Simulation summary

## BaCrSe2 (P4/nmm)
r2SCAN+rVV10 results
ħω_p: 0.41 eV
rms electron group velocity at EF: 2.33 ×10⁵ m/s
interconnect figure of merit ρλ: 728 ×10⁻¹⁶ Ω m²
lowest Drude plasma frequency: 0.02 eV
maximum plasma frequency: 0.50 eV
best-axis ρλ: 486 ×10⁻¹⁶ Ω m²

## Li2CoGeO4 (Pc)
r2SCAN+U results
shortest Ge–O distance: 1.76 angstrom
shortest Li–O distance: 1.93 angstrom
shortest Co–O distance: 1.97 angstrom

## WRuZn (P4/nmm)
r2SCAN results
zz component of the Zn electric-field-gradient tensor in its principal axis system: -3.75 ×10²¹ V/m²
asymmetry parameter of the electric field gradient at Zn: 0.00
Zn quadrupolar coupling constant CQ (absolute value): 11.1 MHz
Zn NQR frequency ν_NQR (highest line): 3.32 MHz

## CaLa3C (P21/c)
r2SCAN results
density of states at the Fermi level: 0.65 per eV per atom

## Sc3Mg5 (Im-3m)
r2SCAN results
CIE L*: 78
a* (CIELAB colour): 5
CIELAB yellow-blue coordinate b*: 3
CIE 1976 a,b chroma: 6

## Y6InP2Se3 (C2/m)
r2SCAN results
computed energy band gap: 0.00 eV

## CoNiSb4 (P2/m)
r2SCAN results
shortest Co–Sb distance: 2.51 angstrom
shortest Ni–Sb distance: 2.56 angstrom

## VNi9Ge2 (P4/mmm)
r2SCAN results
unscreened intraband plasma energy: 2.05 eV
smallest principal value of unscreened ħω_p: 1.45 eV
lowest-energy plasmon: 17.51 eV
negative of the ratio of the real to the imaginary part of the permittivity at 633 nm: 0.35
absorptance averaged over the solar spectrum in the opaque limit: 33 %
T_vis of a 10 nm film: 15 %

## V4Rh2Pt3 (C2/m)
r2SCAN results
computed energy band gap: 0.00 eV

## CrRhAsO6 (P-31c)
HSE06 results
computed lowest direct bandgap: 0.49 eV

## orthorhombic lithium hexafluoroaluminate
r2SCAN+SOC results
spin splitting ΔEVB: 0.00 meV
conduction-band spin splitting: 0.00 meV

## K5AgCl6 (C2/m)
HSE06 results
computed lowest direct bandgap: 5.01 eV
computed band-gap energy (incl. SOC): 4.92 eV

## ZrGeTe4 (Cmc21)
r2SCAN+rVV10 results
B/G: 1.42
longitudinal elastic wave velocity (vl): 2.97 km/s
transverse speed of sound: 1.79 km/s
Debye-averaged speed of sound: 1.98 km/s
Debye temperature TD: 190 K
minimal lattice thermal conductivity (k_min): 0.38 W/(m K)

## KScO2 (P63/mmc)
r2SCAN results
cell volume per atom: 13.6 A^3/atom

## Sc6SnSe3 (P21/m)
r2SCAN results
density of states at the Fermi level with spin-orbit coupling: 0.70 per eV per atom

## K6CaI8 (Fm-3m)
r2SCAN+rVV10 results
bulk modulus: 12 GPa

## Ce2VWN6 (P21/c)
r2SCAN results
Ce 5d electron count per atom (filled states): 1.5
centroid of the occupied Ce 5d PDOS (EF = 0): -4.17 eV
Ce 4f electron count per atom (filled states): 1.0
centroid of the occupied Ce 4f PDOS (EF = 0): -2.03 eV
V 3d electron count per atom (filled states): 3.1
centroid of the occupied V 3d PDOS (EF = 0): -3.96 eV

## C5H15B10IO2 (P-1)
r2SCAN+rVV10 shifted to the HSE06 gap results
zero-frequency electronic refractive index: 1.76
high-frequency relative permittivity: 3.09
index of refraction n for 589 nm light: 1.78
long-wavelength refractive-index anisotropy: 0.066
birefringence at 589 nm: 0.073
Abbe number: 41

## Zn6InGa8 (R-3)
r2SCAN results
imaginary dielectric function ε2 (interband only) at 0.5 eV: 201
imaginary dielectric function ε2 (interband only) at 0.75 eV: 146
imaginary dielectric function ε2 (interband only) at 1 eV: 103
imaginary dielectric function ε2 (interband only) at 1.25 eV: 70
imaginary dielectric function ε2 (interband only) at 1.5 eV: 54
imaginary dielectric function ε2 (interband only) at 2 eV: 31

## C9H11BrN2O3 (P-1)
r2SCAN+rVV10 results
computed lowest direct bandgap: 3.51 eV

## CaGe3Br8 (R-3m)
r2SCAN+rVV10 shifted to the HSE06 gap results
zero-frequency electronic refractive index: 2.25
high-frequency relative permittivity: 5.08
index of refraction n for 589 nm light: 2.38
long-wavelength refractive-index anisotropy: 0.083
birefringence at 589 nm: 0.098
Abbe number: 14

## V4WAl (Cmmm)
r2SCAN results
average Bader volume of V: 12.4 Å3
average Bader volume of W: 22.2 Å3
average Bader volume of Al: 12.8 Å3

## cubic Laves phase NpIr2
r2SCAN results
shear elastic modulus: 91.2 GPa
modulus of elasticity: 239 GPa
Poisson's ratio: 0.31
density: 19 g/cm^3
inverse volume compressibility: 211 GPa
Ranganathan–Ostoja-Starzewski anisotropy index: 0.24

## Y3Au4Si2 (C2/m)
r2SCAN results
ρλ along the worst axis: 38.0 ×10⁻¹⁶ Ω m²

## Cs2CuPuI6 (C2/m)
r2SCAN+U results
average Bader volume of Cs: 43.7 Å3
average Bader volume of Cu: 17.7 Å3
average Bader volume of Pu: 22.5 Å3
average Bader volume of I: 52.8 Å3

## PtAlO2 (P63/mmc)
r2SCAN results
density of states at the Fermi level with spin-orbit coupling: 0.11 per eV per atom
SOC-corrected cohesive energy: 5.80 eV/atom

## C10H11ClCuN4O (P-1)
r2SCAN+rVV10 shifted to the HSE06 gap results
direct-transition absorption onset at α = 1 × 10⁴ cm⁻¹: 3.43 eV
computed offset of the absorption onset above the band gap: 0.03 eV
direct-transition absorption onset at α = 10 × 10⁴ cm⁻¹: 3.60 eV
optical absorption coefficient for vertical transitions at a wavelength of 589 nm: 0.00 per μm
ideal solar cell efficiency for a 0.5 μm thick absorber with direct absorption only: 0.9 %

## Li4TaN3 (Ibca)
r2SCAN results
Ta 5d electron count per atom (filled states): 2.9
occupied Ta 5d band centre relative to the VBM: -2.67 eV
N 2p electron count per atom (filled states): 4.5
occupied N 2p band centre relative to the VBM: -1.71 eV

## NaGa(CO3)2 (R-3)
r2SCAN results
splitting of the top two valence bands: 0.00 eV

## Ba2SrSb2 (P4/mbm)
r2SCAN+rVV10 results
ħω_p: 0.60 eV
rms electron group velocity at EF: 2.95 ×10⁵ m/s
interconnect figure of merit ρλ: 426 ×10⁻¹⁶ Ω m²
lowest Drude plasma frequency: 0.37 eV
maximum plasma frequency: 0.90 eV
best-axis ρλ: 205 ×10⁻¹⁶ Ω m²

## Ti2Fe2Co2GaAl (P-4m2)
r2SCAN results
Ga 4s electron count per atom (filled states): 1.2
occupied Ga 4s band centre relative to the VBM: -7.73 eV
Ga 4p electron count per atom (filled states): 2.7
occupied Ga 4p band centre relative to the VBM: -3.64 eV
Al 3p electron count per atom (filled states): 2.6
occupied Al 3p band centre relative to the VBM: -3.48 eV

## Cd2MnSbO6 (C2/m)
r2SCAN+U results
electron effective mass for density of states calculations: 7.0 m_0
CB effective density of states at 300 K: 4.7e+20 per cm³
energy separation to the next conduction band of the same spin: 1.69 eV
mh*: 8.6 m_0
DOS effective mass m*_DOS (holes): 15 m_0
valence band effective density of states Nv at 300 K: 1.5e+21 per cm³